crystal & symmetry & system & functional & remark & result & expt. \\
\hline
Zn5S2Te3 & I-4m2 & - & LDA & - & conduction-band effective mass 0.11 mₑ & - \\
Mn$_{6}$Mo$_{2}$W & Fmmm, no. 69 & - & LDA & doubtful: it includes the strain energy of another functional's geometry & formation enthalpy 0.46 eV/atom & - \\
CdAsP & I212121 & - & PET-OMAD-S (machine-learned potential) & - & bulk modulus 45 GPa & - \\
germanium telluride & Cmc2$_{1}$, no. 36 & on the lattice of SiTe & r2SCAN+D3(BJ) & - & average nearest-neighbour interatomic distance 2.518 Å; average Ge-site bond length (4 nearest neighbors) 2.518 Å & - \\
ordered Sc$_{0.75}$In$_{0.25}$N & Pm$\bar{3}$m, no. 221 & at 6 GPa & HSE06 & - & calculated E$_{gap}$ 1.38 eV & - \\
lanthanum arsenate & I4$_{1}$/a, no. 88 & - & PBEsol & - & formation enthalpy -2.43 eV/atom & LaAsO4 (P21/c): formation enthalpy = -1556.9 kJ/mol (298 K) \\
Zn$_{5}$InTe & P4/mmm, no. 123 & - & r2SCAN & - & volume 19.5 A^3/atom & - \\
Rh7Ga & Fm-3m & - & HSEsol & - & D(E) averaged from about 0.2 eV below to about 0.2 eV above E$_{F}$ 0.822 states/eV per atom & - \\
BaVNiP$_{2}$ & I$\bar{4}$m2, no. 119 & +1.6% biaxial strain in the (110) plane & PBEsol & - & lowest optical phonon frequency at Γ (imaginary shown as negative) 78.23 cm^-1 & - \\
LuGaO3 & R32 & - & PBEsol & without LO-TO splitting & highest Γ-point phonon frequency 624 cm^-1 & - \\
Ag$_{2}$Cu & P4/mmm, no. 123 & - & r2SCAN & - & volume 15.4 A^3/atom & - \\
Pb$_{2}$TiNbO$_{6}$ & P4/mmm, no. 123 & +2% biaxial strain in the (001) plane, other dimensions held & HSE06 & without LO-TO splitting & highest Γ-point phonon frequency 592 cm^-1 & - \\
Cu2AlInSeSTe2 & P1 & - & PBEsol+D3 & doubtful: it includes the strain energy of another functional's geometry & alloy formation enthalpy from the C2 parent compounds Cu$_{2}$Al$_{2}$SeSTe$_{2}$ and Cu$_{2}$In$_{2}$SeSTe$_{2}$ 2.068 meV atom⁻¹ & - \\
ordered MnS$_{0.2}$Se$_{0.6}$Te$_{0.2}$ & R3m, no. 160 & on the lattice of Zn5SSe3Te & r2SCAN+rVV10 & - & magnetization M 2.48 μB/atom & - \\
zinc oxide & - & -3% biaxial strain in the (10-10) plane & Tersoff (force field) & - & lowest optical phonon frequency at Γ (imaginary shown as negative) 159.9 cm^-1 & - \\
hafnium molybdate & P$\bar{3}$m1, no. 164 & -1.2% biaxial strain in the (0001) plane & PBEsol & - & calculated minimum direct band gap 3.398 eV & - \\